According to transition-state theory on rev-vdW-DF2//r2SCAN+rVV10, the reaction [C4H9S]* + ZrCp(NMe2)3 → NMe2* + [C4H9S]Zr(C5H5)(NMe2)2 (ZrCp(NMe2)3 = (cyclopentadienyl)tris(dimethylamido)zirconium) at a full inhibitor layer of butanethiol (bound by BuSH → C4H9S* + ½ H2; 5.6 per nm²), less one molecule per cell, on bare TiN(100) surface (1.78 nm² cell, gas at 10 Pa) (remark: not checked against measurements; from a constrained structure, not a true saddle; its electronic state is in doubt; the reference layer relaxed to a lower form; with estimated vibrations) has an Arrhenius activation energy of the reaction from the adsorbed state at 250 °C of 4.90 eV and a base-10 logarithm of the unimolecular rate constant from the adsorbed state in s⁻¹ at 250 °C of -39.2.

According to transition-state theory on rev-vdW-DF2//r2SCAN+rVV10, the reaction [C4H7O2]* + Hf(NMe2)4 → NMe2* + [C4H7O2]Hf(NMe2)3* (Hf(NMe2)4 = tetrakis(dimethylamido)hafnium) at a full inhibitor layer of butanoic acid (bound by nPrCOOH → C4H7O2* + ½ H2; 6.1 per nm²) on bare Cu(111) (1.48 nm² cell, gas at 10 Pa) (remark: not checked against measurements; a surface atom is drawn up, over an unknown barrier; from a constrained structure, not a true saddle; with estimated vibrations) has an Arrhenius activation energy of the reaction from the adsorbed state at 250 °C of 3.79 eV, a base-10 logarithm of the unimolecular rate constant from the adsorbed state in s⁻¹ at 250 °C of -26.6 and a lg of the reactive collision probability at the surface at 250 °C of -41.9.

At the transition-state theory on HSE06-D3(BJ)//r2SCAN+rVV10 level, the reaction CHO2* + H2O → HCOOH + OH* at a full inhibitor layer of HCOOH (bound by HCOOH + OH* → CHO2* + H2O; 6.7 per nm²) on amorphous HfO2 film surface with an areal OH density of 6.7/nm² (1.19 nm² cell, gas at 10 Pa) (remark: r2SCAN+rVV10 missed its lab check on layers' densities and losses; a higher saddle may lie on the way; an unconfirmed saddle; one patch of a glass that a learned potential made; with estimated vibrations) shows an Arrhenius activation energy of the reaction from the adsorbed state at 250 °C of 1.28 eV, a base-10 logarithm of the unimolecular rate constant from the adsorbed state in s⁻¹ at 250 °C of 3.0, a common logarithm of the rate coefficient for the reverse process (per second) at 250 °C of 7.4 and a lg of the reactive collision probability at the surface at 250 °C of -8.5.

At the transition-state theory on optB88-vdW//r2SCAN+rVV10 level, the reaction WCl4* + H2 → WHCl3* + HCl on product surface of O-H* + WCl5 → O-WCl4* + HCl on methylated amorphous SiO2 (a model for SiOCH with 2.8 Si-CH3 and 1.4 OH per square nanometer) (1.45 nm² cell, gas at 10 Pa) (remark: not checked against measurements; one patch of a glass that a learned potential made; the reference surface relaxed to a lower form; the slab may have a lower form) shows an Arrhenius activation energy of the reaction from the adsorbed state at 250 °C of 1.02 eV, a base-10 logarithm of the unimolecular rate constant from the adsorbed state in s⁻¹ at 250 °C of -0.8, a common logarithm of the rate coefficient for the reverse process (per second) at 250 °C of 9.2, an Arrhenius activation energy for desorption of the gaseous product at 250 °C of 0.31 eV, a log10 k_des (k_des in s⁻¹) for the gaseous product at 250 °C of 11.7 and a lg of the reactive collision probability at the surface at 250 °C of -12.8.

At the transition-state theory on r2SCAN+rVV10 level, the reaction Ru(EtCp)2 → C14H17Ru* + H* (by C-H scission; Ru(EtCp)2 = bis(ethylcyclopentadienyl)ruthenium) at a full inhibitor layer of phenol (bound by phenol → C6H5O* + ½ H2; 2.5 per nm²) on clean Ru(0001) surface (1.57 nm² cell, gas at 10 Pa) (remark: not checked against measurements; the inhibitors move aside, over an unknown barrier; with estimated vibrations) shows an Arrhenius activation energy of the reaction from the adsorbed state at 250 °C of 2.37 eV, a log10 of the first-order pre-exponential factor for reaction of the adsorbed species in s⁻¹ at 250 °C of 12.8, a base-10 logarithm of the unimolecular rate constant from the adsorbed state in s⁻¹ at 250 °C of -10.0, a common logarithm of the rate coefficient for the reverse process (per second) at 250 °C of 5.5 and a lg of the reactive collision probability at the surface at 250 °C of -20.1.

According to transition-state theory on rev-vdW-DF2//r2SCAN+rVV10, the reaction HfCp2Me2 → Hf(C5H5)2Me* + Me* (HfCp2Me2 = bis(cyclopentadienyl)dimethylhafnium) at a full inhibitor layer of aniline (bound by aniline → C6H6N* + ½ H2; 2.7 per nm²), less one molecule per cell, on bare W(110) (1.48 nm² cell, gas at 10 Pa) (remark: not checked against measurements; a lower path may exist; with estimated vibrations) has an Arrhenius activation energy of the reaction from the adsorbed state at 250 °C of 0.75 eV, a base-10 logarithm of the unimolecular rate constant from the adsorbed state in s⁻¹ at 250 °C of 2.8, a common logarithm of the rate coefficient for the reverse process (per second) at 250 °C of 5.3 and a log10 of the forward rate per site in s⁻¹ at 250 °C, ignoring the reverse reaction of -3.0.

At the transition-state theory on rev-vdW-DF2//r2SCAN+rVV10 level, the reaction C2H5O* + H2 → EtOH + H* at a full inhibitor layer of ethanol (bound by EtOH → C2H5O* + H*; 5.1 per nm²) on bare TiSi2 (C54) (001) (1.57 nm² cell, gas at 10 Pa) (remark: r2SCAN+rVV10 missed its lab check on layers' densities and losses; the reference surface relaxed to a lower form; the slab has a lower form; the surface rearranged as it relaxed) shows an Arrhenius activation energy of the reaction from the adsorbed state at 250 °C of 0.80 eV, a base-10 logarithm of the unimolecular rate constant from the adsorbed state in s⁻¹ at 250 °C of 0.8 and a lg of the reactive collision probability at the surface at 250 °C of -12.7.

At the transition-state theory on r2SCAN+rVV10 level, the reaction N-H* + HfCl4 → N-HfCl3* + HCl at a full inhibitor layer of phenol (bound by phenol → C6H5O* + H*; 1.7 per nm²), less one molecule per cell, on NH2/NH-terminated amorphous Si3N4 (4.3 NH2/nm², 4.3 NH/nm²) (1.16 nm² cell, gas at 10 Pa) (remark: not checked against measurements; its edge-sharing tetrahedra may be unusually reactive; one patch of a glass that a learned potential made; the slab has a lower form; with estimated vibrations) shows an Arrhenius activation energy of the reaction from the adsorbed state at 250 °C of 0.34 eV, a log10 of the first-order pre-exponential factor for reaction of the adsorbed species in s⁻¹ at 250 °C of 13.1, a base-10 logarithm of the unimolecular rate constant from the adsorbed state in s⁻¹ at 250 °C of 9.8 and a lg of the reactive collision probability at the surface at 250 °C of 0.0.